Calculated properties

| crystal | space group | case | functional | remark | result |
|---|---|---|---|---|---|
| monoclinic HfO2 | - | F_O-S_O, charge state 0, total spin 1/2, O sites with CN = 3 (avg. O–Hf 2.08 Å) and CN = 3 (avg. 2.08 Å), point group ≈ C1 | HSE | this charge is never the stable one | net spin on all the F atoms 0.05 electrons; net spin on all the Hf atoms 0.66 electrons; net spin on all the O atoms 0.28 electrons; net spin on all the S atoms 0.02 electrons |
| ordered Hf0.5Zr0.5O2 | Pc | F_O-Ga_Hf, polar orthorhombic polymorph, (001) planes occupied alternately by hafnium and zirconium, net charge +1, electron spin 1/2, at the oxygen position averaging 2.11 Å from 2 Hf and 1 Zr, symmetry close to C1 | DD-PBE0 on HSE06 geometries | a lower, rearranged state exists | net spin on all the F atoms 0.00 electrons; net spin on all the Ga atoms -0.01 electrons; net spin on all the Hf atoms -0.01 electrons; net spin on all the O atoms 1.03 electrons; net spin on all the Zr atoms -0.02 electrons |